Calculated properties

Within r²SCAN+rVV10+SOC, a carbon-for-germanium substitution (site 4 of 4) in SnGe2Te3 [Cm] (1 of 12 replaced) (remark: doubtful: it includes the strain energy of another functional's geometry) is found to have an energy of substitution of 4.12 eV.
C substituting for N (site 4 of 5) in Sc3GaAlN5 [R3m] (1 in 20) was studied in HSE06 (remark: doubtful: it includes the strain energy of another functional's geometry), where its energy of substitution equals 4.22 eV.
Within PBEsol, a sodium-for-zinc substitution in ilmenite zinc metastannate (1 of 8 replaced) is found to have an energy of substitution of 1.42 eV.
A phosphorus-for-nitrogen substitution in Ir2LaB2N [I4/mmm] (1 of 5 replaced) was studied in PBEsol, where its energy of substitution equals 2.12 eV.
A potassium-for-barium substitution in Ga6Mg2Ba [Immm] (1 of 4 replaced) was studied in r²SCAN+D3(BJ)-ATM, where its energy of substitution equals 1.48 eV.
Within r²SCAN+rVV10, a tellurium-for-phosphorus substitution in CoTa4P [P4/mcc] (1 of 4 replaced) is found to have an energy of substitution of 3.73 eV.
Within MACE-MPA-0 (machine-learned potential), a bismuth-for-tin substitution (site 2 of 4) in Sn8InCuAu6 [P-3m1] (1 of 24 replaced) is found to have an energy of substitution of 0.17 eV.
Within HSE06, a phosphorus-for-oxygen substitution (site 2 of 8) in ZrHf3O8 [Pm] (1 of 16 replaced) (remark: doubtful: it includes the strain energy of another functional's geometry) is found to have an energy of substitution of 8.20 eV.
An indium-for-aluminum substitution (7-fold site) in Al7Au2Sr3 [C2/m] (1 of 21 replaced) was studied in MACE-MPA-0 (machine-learned potential), where its energy of substitution equals 0.10 eV.
Within HSE06, a lead-for-silver substitution in Ag3Te [Pm-3m] (1 of 24 replaced) (remark: doubtful) is found to have an energy of substitution of 0.41 eV.
An arsenic-for-tin substitution (site 2 of 3) in Sn4Ir3RhCa2 [C222] (1 of 12 replaced) was studied in r²SCAN+SOC (remark: doubtful: it includes the strain energy of another functional's geometry), where its energy of substitution equals -0.13 eV.
Within MACE-MPA-0 (machine-learned potential), a lithium-for-niobium substitution in WC-type niobium nitride (1 of 18 replaced) is found to have an energy of substitution of 1.21 eV.
Within r2SCAN, a tantalum-for-vanadium substitution in Cu2VNbGe4 [P4mm] (1 of 4 replaced) is found to have an energy of substitution of -0.19 eV.
Within r2SCAN, a tin-for-platinum substitution in fct PtCo (1 of 16 replaced) is found to have an energy of substitution of 0.53 eV.
A lead-for-gallium substitution in GaIrSrO6 [P312] (1 of 6 replaced) was studied in PET-OMAD-S (machine-learned potential), where its energy of substitution equals 2.10 eV.
A lead-for-vanadium substitution in V2Ti3ZrC6 [C2/m] (1 of 6 replaced) was studied in PET-OMat-S (machine-learned potential), where its energy of substitution equals 7.78 eV.
A germanium-for-titanium substitution in 1T-titanium diselenide (1 of 9 replaced) was studied in SevenNet-l3i5 (machine-learned potential) (remark: doubtful: it includes the strain energy of another functional's geometry), where its energy of substitution equals 2.89 eV.
A platinum-for-rhodium substitution (site 1 of 2) in Rh2Mo [Pnma] (1 of 16 replaced) was studied in r2SCAN, where its energy of substitution equals -0.18 eV.
Pb substituting for Bi (site 2 of 3) in BaSrMg2Bi4 [I4mm] (1 in 20) was studied in LDA (remark: doubtful: it includes the strain energy of another functional's geometry), where its energy of substitution equals 1.02 eV.
Within MACE-MPA-0 (machine-learned potential), a vanadium-for-mercury substitution in mercury telluride [P3_221] (1 of 12 replaced) is found to have an energy of substitution of 0.42 eV.
An indium-for-gallium substitution (site 1 of 4) in AlGa4P3As2 [R3m] (1 of 16 replaced) was studied in PBEsol, where its energy of substitution equals 0.60 eV.
Within vdW-DF3-opt1, Cu substituting for Au in PdAuAg6 [P-6m2] (1 in 6) (remark: doubtful: it includes the strain energy of another functional's geometry) is found to have an energy of substitution of 0.50 eV.
O substituting for N in Ca2IrInN [P4/mmm] (1 in 6) was studied in MS-B86bl (remark: doubtful: it includes the strain energy of another functional's geometry), where its energy of substitution equals -1.70 eV.
Within LDA, a nitrogen-for-oxygen substitution (site 3 of 4) in CuRb4Si2O7 [P-1] (1 of 14 replaced) (remark: doubtful: it includes the strain energy of another functional's geometry) is found to have an energy of substitution of 5.41 eV.